With r²SCAN on r²SCAN+rVV10 geometries, we obtain for an I atom (bonded to C, and to Zr of the surface) of intact adsorbed EtI on OH-terminated m-ZrO2(-111) (4.5 bridging OH nm⁻²) (adsorbed at a surface density of 0.75 × 10¹⁴ per cm²) a Q_Bader of I (ground state) of 0.00 e, a net Bader charge of the core-ionized iodine atom, core-hole charge included of 0.46 e and a number of electrons gained by the adsorbate on core-hole formation from Bader analysis, which overestimates the charge transfer of 0.15.